Simulation summary

Formula	System	Functional	Remark	Result
α-cristobalite SiO₂(101) surface with 4.9 single silanol groups per nm²	band of the O-H stretch of weakly hydrogen-bonded OH bonded to Si (one mode per cell) at the reacting site after the step O-MoCl4* + H2S → O-MoCl3(SH)* + HCl (earlier: MoCl5 binds at O-H and loses Cl as HCl), 1.6 nm² surface cell	r²SCAN+rVV10	not checked against measurements; the product may have lower forms	IIR per cell (E ⊥ surface) 20 km/mol
β-Si3N4(0001) with 6.0 NH2 and 6.0 NH per nm²	band of the rock of CH3 bonded to N (mixed with the rock of CH3 bonded to C; the higher in wavenumber of 2 such; 2 modes per cell) at the reacting site before the step N-Hf(NH2)(NEtMe)2* + NH3 → N-Hf(NH2)2(NEtMe)* + HNEtMe (earlier: Hf(NEtMe)4 binds at N-H and loses NEtMe as HNEtMe, then NH3 replaces the grafted group's NEtMe with NH2, releasing HNEtMe), 1.5 nm² cell	r²SCAN+rVV10	not checked against measurements	IIR per cell (E ⊥ surface) 13 km/mol
Si(111) with each topmost Si atom capped by a single OH group	band of the bend of OH bonded to Si (5 modes per cell) at the reacting site before the step O-H* + SiMe3(NMe2) → O-SiMe3* + HNMe2, 1.2 nm² surface cell	PBEsol	not checked against measurements; an idealized termination; rough, from few k-points	IR intensity per cell summed over both in-plane directions 420 km/mol
amorphous InGaZnO₄ with a surface OH density of 6.9 nm⁻²	band of the bend of OH bonded to Ga (one mode per cell) at the reacting site after the step O-SnMe3* + H2O → O-SnMe2(OH)* + CH4 (earlier: SnMe4 binds at O-H and loses Me as CH4), 1.2 nm² surface cell	PBEsol	not checked against measurements; one small patch, and a learned potential made the glass; another conformer than in r2SCAN+rVV10; the product may have lower forms	IIR per cell (E ⊥ surface) 2.8 km/mol